DFT results

formula; symmetry; system; theory; result
orthorhombic F6NO2Pd; Cmmm; at 1.5 GPa; PBEsol+SOC; "N(E) within ~0.2 eV of EF 0.603 states/eV per atom; largest local spin magnetic moment μ_spin 0.347 μB; largest orbital moment magnitude on any atom 0.088 μB"
orthorhombic As3Sc4Se; Cmmm; -; MS-B86bl; N(E) within ~0.2 eV of EF 0.239 states/eV per atom
trigonal NiSe2; P-3m1; +2.4% biaxial strain in the (0001) plane; HISS+SOC; "N(E) within ~0.2 eV of EF 0.356 states/eV per atom; average electron speed at the Fermi level 5.088 10⁵ m/s"
orthorhombic Mo4NbW; Cmm2; -; DFT-HSE06; N(E) within ~0.2 eV of EF 0.404 states/eV per atom
hexagonal P2V; P6/mmm; -; DFT (LDA); "N(E) within ~0.2 eV of EF 0.867 states/eV per atom; average electron speed at the Fermi level 4.620 10⁵ m/s"
tetragonal CrV7; I4/mmm; -1.5% biaxial strain in the (001) plane; DFT-PBEsol; "N(E) within ~0.2 eV of EF 1.542 states/eV per atom; E(ε) − E(0) 5.956 meV/atom; mean in-plane stress (negative in compression) -5.100 GPa"
cubic C2GeSc6Si; Fm-3m; -0.8% biaxial strain in the (001) plane; DFT-HSE06; "N(E) within ~0.2 eV of EF 0.378 states/eV per atom; E(ε) − E(0) 2.070 meV/atom; mean in-plane stress (negative in compression) -2.472 GPa"
tetragonal Hf2LaNi; P4/mmm; -; r²SCAN+rVV10; N(E) within ~0.2 eV of EF 1.072 states/eV per atom
1T-Se2Ta; -; +1% uniaxial strain along [1-100]; DFT-PBEsol; "N(E) within ~0.2 eV of EF 0.540 states/eV per atom; average electron speed at the Fermi level 5.064 10⁵ m/s"
orthorhombic HfPt2; Cmcm; -; AM05; N(E) within ~0.2 eV of EF 0.643 states/eV per atom
hexagonal AlLa; P6_3/mmc; on the lattice of SrAl; DFT-PBEsol; N(E) within ~0.2 eV of EF 1.621 states/eV per atom
Y2Cu3In; Cm; -; DFT-r2SCAN; "N(E) within ~0.2 eV of EF 0.550 states/eV per atom; intraband plasma frequency ωp (isotropic average) 3.559 eV; ⟨ρλ⟩ (orientational average) 16.90 10⁻¹⁶ Ω m²"